Q: What does r2SCAN give for strontium silver fluoride (SrAgF6) (space group #166) (remark: elastically unstable)?
A: The ρ_calc is 4.80 g cm⁻³.

Q: What does r2SCAN give for intermetallic ScZr2Co9 (space group #166)?
A: The ρ_calc is 7.85 g cm⁻³.

Task: estimate the r2SCAN+U result for BaNi(CO3)2 (space group #166).
Answer: ρ_calc 4.35 g cm⁻³

Task: estimate the r2SCAN result for NdFe12B6 (space group R-3m).
Answer: ρ_calc 7.25 g cm⁻³

Q: What does r2SCAN give for barium gold oxide (Ba3Au3O) (space group #12)?
A: The ρ_calc is 7.94 g cm⁻³.

Task: estimate the r2SCAN result for Ca2Pt4Ge3Bi (space group #115).
Answer: ρ_calc 10.5 g cm⁻³

Task: estimate the r2SCAN+U result for calcium manganese oxide (CaMn3O6) (space group #36).
Answer: ρ_calc 4.35 g cm⁻³

Q: What does r2SCAN give for lanthanum silver zinc germanide (LaAgZnGe2) (space group #119)?
A: The ρ_calc is 7.44 g cm⁻³.